Computed values

r2SCAN+D3(BJ) gives Re3S2SeTe3 (space group Cm) (at 6 gigapascals) a cell volume per atom of 19.7 Å³ per atom.
DFT-HSE06 gives TiTaCr4 (space group F-43m) (-2% biaxial strain in the (110) plane) an electronic density of states near the Fermi level (within about 0.2 eV) of 0.402 states/eV per atom, an E(ε) − E(0) of 12.88 meV per atom and an average in-plane stress (σxx + σyy)/2 (tensile > 0) of -8.278 GPa.
PET-OMAD-S (machine-learned potential) predicts that Mo2ScB4 (space group Immm) has a Voigt–Reuss–Hill shear modulus of 185.9 GPa, a polycrystalline Young's modulus (Hill) of 444.5 GPa, a Poisson's ratio (Voigt–Reuss–Hill average) of 0.195, a longitudinal wave speed cL in a polycrystal of 8.516 km/s, a S-wave velocity of the polycrystalline material of 5.240 km/s and an elastic Debye temperature θD of 804.1 K.
MACE-MPA-0 (machine-learned potential) predicts that PbNi2Ti (space group Fm-3m) has a bulk modulus of 135 GPa.